Computed values

Crystal & Symmetry & Case & Functional & Result \\
\hline
hexagonal Ni9Li5P7 & P-6 & - & r2SCAN & modulus of elasticity in shear 70 GPa; modulus of elasticity in tension 180 GPa \\
orthorhombic Cu4Hf3Si4 & Immm & (121) slab, slab: large & BEEF-vdW, on RPBE's structures & adsorption energy ΔE_H calculated with the BEEF-vdW functional -0.25 eV \\
YCu4Si2 & P42/mnm & - & r2SCAN & V/N 14.3 Å³ per atom \\
tetragonal GaCd2CuSe4 & I-42m & H_i & r2SCAN+rVV10, against HSE06's band edges & depth ΔE of the deepest defect level from the closer of E_c and E_v 0.16 eV; defect donor level below the conduction band edge 0.16 eV; acceptor level above the VBM 1.20 eV; E_f(H_i⁺, E_F = E_VBM) 0.76 eV \\